r2SCAN gives Zr_La (15-fold site) in LaPtSn2 (P21/m) (1 in 8) a near-Fermi-level density of states (DOS, window half-width ≈ 0.4 eV) of 0.352 states/eV per atom.